DFT results

Q: What does BEEF-vdW give for Pb substituting for In (site 2 of 5) in In5GaSe6 (P3m1) (1 in 20) (remark: doubtful: the moment doesn't fit the electron count, so bands are partly filled on this k-mesh)?
A: The net spin magnetic moment per cell is 0.662 Bohr magnetons and the maximum local spin moment is 0.104 Bohr magnetons.

Task: estimate the rVV10 result for a neutral Se vacancy (site 4 of 4) in Hf3Sn2S2Se8 (P-3m1) (45-atom cell) (remark: doubtful).
Answer: net spin magnetic moment per cell 0.191 Bohr magnetons and maximum local spin moment 0.028 Bohr magnetons

Task: estimate the PBEsol result for Ta_La in Sn2La2O7 (Fd-3m, no. 227) (sublattice concentration 1/8) (remark: doubtful: the moment doesn't fit the electron count, so bands are partly filled on this k-mesh).
Answer: net spin magnetic moment per cell 1.012 Bohr magnetons and maximum local spin moment 0.282 Bohr magnetons

Task: estimate the Hartree-Fock result for H_i^0 in CoCaOS (Cmc21, no. 36) (supercell of 32 atoms).
Answer: net spin magnetic moment per cell 1 Bohr magnetons and maximum local spin moment 2.724 Bohr magnetons